Computed values

- reaction Ni(tmeda)(C2H5)Cl* → Ni(tmeda)Cl* + C2H5* on Al-terminated NiAl(100), tmeda: tetramethylethylenediamine: harmonic transition-state theory on optB88-vdW//rev-vdW-DF2 (remark: the same calculation in rev-vdW-DF2 missed its lab check on barriers; no saddle, as the path falls straight to the products) log10 of the reverse rate constant in s⁻¹ at 300 °C, per site at unit coverages -9.4
- zinc-blende gallium phosphide, platinum atom occupying a gallium lattice site, spin state with total moment 1 μB for defect charge 0 and 0 μB for defect charge -1: r2SCAN (remark: the spin is unsure; a lower electronic state was found; such values missed their lab check) FWHM at 0 K of the luminescence from electron capture by a centre of charge 0 0.12 eV, emission bandwidth at 0 K for hole capture by a center of charge -1 0.13 eV
- Si–N bond cleavage in Si(NHSiH<sub>3</sub>)F<sub>2</sub>-NHSiH<sub>3</sub> (a silicon nitride cluster model) by HF<sub>2</sub>⁻ with NH<sub>4</sub>⁺ in aqueous solution, microsolvated by 3 additional H2O, c(preassociated etchant) = 1 mol/L, associative path: ωB97M-V/SMD//B3LYP-D4 (remark: this method missed its lab check; ωB97M-V's Si-N barriers are far below those from measured etch rates) overall free-energy barrier ΔG‡ (25 °C, largest climb from the reactants or any earlier minimum) 34.9 kJ/mol, decadic logarithm of the Eyring–Polanyi rate per bond in s⁻¹ at 25 °C with the pre-formed etchant complex at 1 mol dm⁻³ 6.7
- the aqueous equilibrium [Rh(NH3)2(H2O)4]³⁺ + NH3 ⇌ [Rh(NH3)3(H2O)3]³⁺ + H2O: LC-ωPBE-D3(BJ)/SMD//B3LYP-D4 with no outer waters (remark: the same calculation in ωB97M-V/SMD missed its lab check; the method's mean absolute error on like measurements is 10.4 log units) base-10 logarithm of the binding constant K at 25 °C 13.3
- amorphous InGaZnO_x (In/Ga/Zn molar ratio 1/4/1), O atom (neighbours Ga at 1.79 Å (which has 4 O), Ga at 1.88 Å (5 O), Ga at 2.21 Å (5 O); 3.57 Å from the defect) at an O vacancy (charge +2; the missing O was bonded to 1 In, 2 Ga and 1 Zn; nearest metals In at 2.4 Å, Ga at 2.5 Å, Zn at 2.7 Å, Ga at 2.8 Å and Zn at 3.2 Å): HSE06 ΔSCF on r2SCAN geometries (remark: not checked against measurements; a learned potential made the glass; includes a lasting rearrangement of the glass; without the cell's charged background, about 0.2 eV higher per unit of positive charge) ΔBE(O 1s) relative to the O mean in the defect-free film -0.42 eV
- amorphous InGaZnO<sub>4</sub> with 6.9 OH groups/nm², N atom (in C3H10NOSn; bonded to 2 C and Sn, and to Ga of the surface) of the adsorbed product of the step O-SnMe(NMe2)2* + H2O → O-SnMe(NMe2)(OH)* + HNMe2 (earlier: SnMe(NMe2)3 binds at O-H and loses NMe2 as HNMe2), 0.86 nm⁻² coverage: HSE06 ΔSCF on r2SCAN+rVV10 geometries (remark: not checked against measurements; one small patch, and a learned potential made the glass; the surface is metastable, as it has a lower form; the product may have lower forms) core-level N 1s binding-energy shift (relative to N bonded to 2 C and Sn in gaseous SnMe(NMe2)3) 0.74 eV
- amorphous InGaZnO_x (In/Ga/Zn molar ratio 5/1/3), In atom (bonded to 5 O; 3.83 Å from the defect) at interstitial H (charge +1; as a hydroxyl; nearest metals Zn at 2.4 Å, Zn at 2.5 Å, Zn at 2.5 Å, In at 2.6 Å and In at 2.7 Å): HSE06 on r2SCAN geometries (remark: such values missed their lab check, which had only other elements; a learned potential made the glass; the structure isn't a minimum in HSE06; includes a lasting rearrangement of the glass; the sign means little, as η is near 1) indium-115 quadrupolar coupling C_Q -288 MHz
- reaction AlH(CH3)2* → AlH(CH3)* + CH3* on Al/Sc-terminated Al3Sc(111) precovered with 2.5 Me-amd per nm², 2.03 nm² cell, Me-amd: N,N'-dimethylacetamidinate: rev-vdW-DF2 (remark: this method missed its lab check on clean surfaces' barriers; the barrier may be too high, as the path starts above the reactants' lowest state; the surface itself rearranges; the layer rearranges into a higher form than its reference, and a lower one may exist) reaction barrier measured from the adsorbed reactant 0.81 eV, reverse activation energy relative to the separately adsorbed products 0.68 eV, transition-state energy referenced to the vapor-phase reactant -0.82 eV
- the transition state of the gas-phase protolysis MoO2(OH)Br + H2O → MoO2(OH)2 + HBr, singlet path: ωB97X-D3(BJ) absolute frequency of the imaginary mode 726 cm⁻¹, Hirshfeld charge of the first reactant fragment -0.03 e
- 4H-SiC(0001), with one OH on each top Si atom, ordered monolayer of the silanetriol C10H7F17O3Si (O-H* + R-Si(OH)3 → O-Si(OH)2R* + H2O, R = 1H,1H,2H,2H-perfluorodecyl), 3.05 molecules per nm², 1 per cell: optB88-vdW on rev-vdW-DF2 geometries (remark: not checked against measurements; on the hexagonally stacked one of this polytype's two terraces; the silanes aren't cross-linked; the reference surface relaxed to a lower form) SAM formation energy per molecule vs the unfunctionalized surface and gas-phase precursor (negative if exothermic) -1.69 eV
- α-AlF3(01-12) at its sixfold site, reaction Al(hfac)* + F* + Hhfac(g) → Al(hfac)2* + HF(g) at a top Al atom (originally bonded to 6 F), 1.92 nm² cell: rev-vdW-DF2//r2SCAN+rVV10 (remark: not checked against measurements; a state may be metastable) ΔE of ligand uptake 0.37 eV
- ferroelectric orthorhombic (Pca2_1) Hf<sub>0.5</sub>Zr<sub>0.5</sub>O<sub>2</sub>(111) sandwiched between short-circuited Pt(111) electrodes, 6 cation planes thick, ordered alloy, fcc Pt strained to fit the film, abrupt single-domain model, polarization counted from cubic fluorite, with Si in place of all the outermost cations at its top interface, polarized toward the top interface, planes counted from the interface that the polarization points away from: r2SCAN+rVV10 (remark: not checked against measurements; an electrode reconstructed) DOS at the Fermi level in cation layer 1 0.033 per eV per cation, DOS at the Fermi level in cation layer 2 0.0018 per eV per cation, DOS at the Fermi level in cation layer 3 0.00010 per eV per cation, DOS at the Fermi level in cation layer 4 6.9e-05 per eV per cation, DOS at the Fermi level in cation layer 5 0.0013 per eV per cation, DOS at the Fermi level in cation layer 6 0.011 per eV per cation
- rearranged bare C54-TiSi<sub>2</sub>(001) carrying 3.8 adsorbed F per nm², reaction F(g) → F(surface), 1.57 nm² slab cell: rev-vdW-DF2//r2SCAN+rVV10 (remark: not checked against measurements; a rebuilt layer, which a real surface needn't reach) mean energy of reaction for building up this coverage from zero -5.64 eV
- Al(CH<sub>3</sub>)<sub>2</sub>–H bond-breaking step AlH(CH<sub>3</sub>)<sub>2</sub>* → Al(CH<sub>3</sub>)<sub>2</sub>* + H* on Al-terminated RuAl(100) with 11.2 CO nm⁻² preadsorbed, slab cell with a surface area of 1.07 nm²: harmonic transition-state theory on r2SCAN+rVV10//rev-vdW-DF2 (remark: the same calculation in rev-vdW-DF2 missed its lab check on clean surfaces' barriers; the surface itself rearranges; the layer rearranges into a higher form than its reference, and a lower one may exist) log10 of the probability of reaction per impinging gas molecule at 300 °C, provided the layer does not block it -12.9
- zinc-blende-type AlN alloyed with Li and Hf at cation fractions of 8.33% and 16.7%, respectively, unstressed, disorder represented by a single Al<sub>36</sub>Hf<sub>8</sub>Li<sub>4</sub>N<sub>48</sub> quasirandom cell: LDA (remark: not checked against measurements) unit-cell dimension a 4.447 Å
- oxygen vacancy near the a-SiO<sub>2</sub>/β-Ga<sub>2</sub>O<sub>3</sub>(-201) interface, 5.1 Å into the amorphous SiO2 from interface 1, total charge +1, reaction: Si-H-Si → Si-Si + H on a nearby anion: r2SCAN + transition-state theory with a kT/h prefactor (remark: one path at one site in one model; the products have a lower arrangement; not checked against measurements) zero-point-corrected log10 of the reverse reaction rate in s⁻¹ at 125 °C -5.5, zero-point-corrected log10 of the reverse reaction rate in s⁻¹ at 400 °C 2.3
- amorphous In-Ga-Zn oxide (In:Ga:Zn = 1:2:1), O atom (bonded to 1 In, 1 Ga and 2 Zn; 3.35 Å from the defect) at interstitial H (charge +1; as a hydroxyl; nearest metals Ga at 2.5 Å, In at 2.7 Å, In at 3.0 Å, Zn at 3.0 Å and Ga at 3.1 Å): r2SCAN (remark: not checked against measurements; a learned potential made the glass; without the cell's charged background, about 0.2 eV higher per unit of positive charge; with the core hole its sign may differ) initial-state oxygen 1s core-electron binding energy minus its mean value in the film without defects 0.16 eV, initial-state O 1s core-level binding energy shift relative to the same atom in the defect-free structure -0.03 eV
- zinc-blende-type AlN alloyed with Sr and Si at cation fractions of 8.33% and 8.33%, respectively, unstressed, disorder represented by a single Al<sub>40</sub>Sr<sub>4</sub>Si<sub>4</sub>N<sub>48</sub> quasirandom cell: HSE06 on r2SCAN+rVV10 geometries (remark: not checked against measurements) valence band edge relative to the wurtzite VBM, with levels aligned at the anions 0.25 eV, CBM offset from the wurtzite phase with alignment at the anions -0.55 eV
- CH<sub>3</sub>OH* → CH<sub>3</sub>* + OH* on CO-precovered Ru(0001) (9.8 CO/nm²), slab cell with a surface area of 1.02 nm²: RPBE//rev-vdW-DF2 (remark: not checked against measurements) energy change of the surface reaction, each species adsorbed on its own 0.06 eV
- hydroxylated α-Al2O3(0001), with 15.3 bridging OH per nm², band of the rock of CH3 bonded to Al (the higher in wavenumber of 2 such; 2 modes per cell) at the reacting site after the step O-SiMe3* + AlMe3 → O-AlMe2* + SiMe4 (earlier: SiMe3(NMe2) binds at O-H and loses NMe2 as HNMe2), 1.4 nm² cell: r2SCAN+rVV10 (remark: such values missed their lab check in r2SCAN+rVV10; the product may have lower forms) lowest harmonic normal-mode frequency within the band 712 cm⁻¹, maximum harmonic wavenumber among the band's modes 740 cm⁻¹, harmonic vibrational frequency for an electric field normal to the surface 712 cm⁻¹, harmonic vibrational frequency (E ∥ surface) 728 cm⁻¹
- vapor-phase ligand metathesis of In(C<sub>2</sub>H<sub>5</sub>)F<sub>2</sub> with Zn(C<sub>2</sub>H<sub>5</sub>)<sub>2</sub> giving In(C<sub>2</sub>H<sub>5</sub>)<sub>2</sub>F and Zn(C<sub>2</sub>H<sub>5</sub>)F: ωB97X-D3(BJ) interatomic distance R(In-C) of the newly created bond in the first product 2.13 Å, MBO of the newly formed In–C bond in product 1 1.01, Hirshfeld charge of In in the first product 0.65 e, distance between the newly bonded Zn and F atoms in the second product 1.76 Å, Mayer bond order of the new Zn-F bond in the second product 0.79, q(Zn) (Hirshfeld, second product) 0.56 e
- the gas-phase protolysis WCl5F + HF → WCl4F2 + HCl: ωB97M-V//ωB97X-D3(BJ) (remark: this method missed its lab check on activation energies) ΔH‡(298 K) relative to separated reactants on the singlet surface 65.3 kJ/mol
- α-cristobalite SiO<sub>2</sub>(101) slab bearing 4.9 single silanols (≡Si-OH) per square nanometer of surface, band of the O-H stretch of weakly hydrogen-bonded OH bonded to Si (the higher in wavenumber of 2 such; 2 modes per cell) at the reacting site after the step O-MoOCl3* + H → O-MoOCl2* + HCl (earlier: MoOCl4 binds at O-H and loses Cl as HCl), 1.6 nm² per periodic cell: PBEsol (remark: not checked against measurements; the product may have lower forms) infrared intensity per cell for polarization perpendicular to the surface 17 km/mol
- rutile cell of 16 TiO<sub>2</sub> formula units with substitution of 1 Sc for Ti and 1 Cl for O, most stable configuration found, cell and ions fully relaxed, Cm symmetry, ideal rutile axes (a ≤ b): PBEsol (remark: not checked against measurements; the rutile cell can't hold a distortion that may lower it; the cell is polar, so this may be a frozen ferroelectric's response; undoped rutile TiO2 comes out much too soft; includes local shifts around the defects) ionic polarization calculated from formal charges 20.3 μC/cm2
- the reactant complex of the gas-phase protolysis Al(C2H5)3 + PH3 → Al(C2H5)2(PH2) + C2H6, singlet: ωB97M-V//ωB97X-D3(BJ) (remark: not checked against measurements) enthalpy at 298 K with respect to the infinitely separated reactants -43.0 kJ/mol
- clean Mo(110) surface, band of the umbrella of CH3 bonded to N (one mode per cell) at the reacting site after the step NMe2* → NMe* + CH3* (earlier: NMe2 is adsorbed alone), 1.1 nm² per periodic cell: r2SCAN+rVV10 (remark: such values missed their lab check in r2SCAN+rVV10; the product may have lower forms) wave number (harmonic) 1415 cm⁻¹
- acid hydrolysis of the Si-O bond of Si(CF<sub>3</sub>)(OH)<sub>2</sub>-OSiH<sub>3</sub> by H<sub>3</sub>O⁺ in water (cluster model of a low-k film or silane monolayer), 3 extra explicit H2O, [etchant] = 1 M, associative pathway: ωB97M-V/C-PCM//B3LYP-D4 (remark: this method missed its lab check; probably too high, as the hydronium must stay beside the bond) overall free-energy barrier ΔG‡ (25 °C, largest climb from the reactants or any earlier minimum) 89.6 kJ/mol, common logarithm of the transition-state theory (TST) rate per bond per second in 1 molar etchant at 25 °C -2.9
- Ag diffusion along the fcc Cu Σ3[1-10](111) STGB: r2SCAN (remark: this method missed its lab check) activation energy Q for diffusion parallel to [1-10], incl. any defect formation 1.78 eV, activation energy Q for diffusion parallel to [11-2], incl. any defect formation 1.78 eV, change in diffusion activation energy from bulk to boundary (direction of lowest activation energy) -0.02 eV, activation energy in the easiest direction minus the bulk value, plus the segregation energy -0.02 eV
- amorphous InGaZnO_x (In/Ga/Zn molar ratio 1/1/2), H atom (neighbours Ga at 1.61 Å (which has 3 O), Ga at 1.79 Å (4 O); nearest O at 2.48 and 2.49 Å) at an O vacancy with one H 3.1 Å away (charge 0; as H on metal; the missing O was bonded to 2 Ga and 1 Zn; the metals nearest to the vacant site are In at 1.9 Å, Zn at 2.2 Å, Ga at 2.7 Å, In at 3.0 Å and Ga at 3.1 Å): r2SCAN (remark: a learned potential made the glass; it may ionize in a larger cell; this form is never the stable one in HSE06) s-projected atomic spin population (PAW sphere) 0.001 electrons
- unsupported w-GaN(0001) film (P6_3mc, 7 cation layers), 3 H⁺ on the negative surface balanced by as many OH⁻ on the positive surface, adsorbed in a 35 Å² (2×2) cell: r2SCAN+rVV10 (remark: not checked against measurements) effective coordination number in cation layer 7, counted from the positively polarized surface 4.0
- ZrO<sub>2</sub> in the antipolar orthorhombic Pbca structure with a non-compensated O vacancy content of 1.56% (per O site), sharing the in-plane lattice of the polar phase's (001) film at 0% biaxial strain, in the orientation where its own energy is lowest, Zr<sub>32</sub>O<sub>63</sub> computational cell: LDA (remark: not checked against measurements) energy difference from the polar Pca2_1 film, E − E<sub>film</sub>(Pca2_1) -14.7 meV per formula unit
- amorphous InGaZnO_x (In/Ga/Zn molar ratio 1/1/4), O atom (bonded to 4 Zn; 3.00 Å from the defect) at an O vacancy holding one H (charge -1; as H on metal; the missing O was bonded to 1 Ga and 2 Zn; nearest metals Ga at 1.6 Å, Zn at 1.7 Å, Zn at 2.3 Å, Zn at 3.1 Å and Zn at 3.2 Å): r2SCAN (remark: not checked against measurements; a learned potential made the glass; metals trap two of the electrons, and in HSE06 such forms are almost never as stable as charge +1; without the cell's charged background, about 0.2 eV higher per unit of positive charge; with the core hole its sign may differ) initial-state oxygen 1s core-electron binding energy minus its mean value in the film without defects -0.28 eV, initial-state O 1s core-level binding energy shift relative to the same atom in the defect-free structure 0.10 eV